Computed values

[RPBE at r2SCAN's lattice] diamond cubic elemental silicon (Fd-3m), O_i-Au_Si associate, charge 0, Cs symmetry, local vibrational mode: the 2nd highest of 2, mostly of atoms other than the defect's O: harmonic vibrational frequency (64-site supercell, single k-point) = 571 cm-1
[DFT (PBEsol)] α-cristobalite SiO2(101) with 4.9 single silanols per nm², band of the bend of OH bonded to Hf and Si (mixed with the Si-O stretch of OH bonded to Si; motion of the slab's own bonds; one mode per cell) at the reacting site after the step O-H* + Hf(OMe)4 → O-Hf(OMe)3* + MeOH, 1.6 nm² cell (remark: such values missed their lab check in r2SCAN+rVV10; the product may have lower forms): ν̃_harm = 926 cm-1